DFT results

- Sc₆PtSe₂ (P6̄2m), same cell size and shape as Sc₆PtTe₂: DFT (PBEsol) density of states within about 0.2 eV of the Fermi energy 1.264 states/eV per atom
- Ti5TaSb2 (P-4m2), -2% uniaxial strain along [001]: v2-sregTM (remark: doubtful: the average over energy may be far from the value at the Fermi level itself, and can even change the other way) density of states within about 0.2 eV of the Fermi energy 1.534 states/eV per atom
- MnFeCo₂Ni₄ (Pmm2), ε_biax = -3% in the (001) plane: r2SCAN meta-GGA density of states within about 0.2 eV of the Fermi energy 0.561 states/eV per atom, spin polarization around the Fermi energy -47.91 %, largest local magnetic moment (spin contribution) 3.570 μ_B, strain energy per atom 11.29 meV atom⁻¹, ⟨σ∥⟩ (tension positive) -7.404 GPa
- CoFe2Si (Fm-3m): DFT-LDA density of states within about 0.2 eV of the Fermi energy 1.308 states/eV per atom, mean Fermi velocity ⟨vF⟩ 1.888 10⁵ m/s, spin polarization around the Fermi energy -47.01 %, largest local magnetic moment (spin contribution) 1.618 μ_B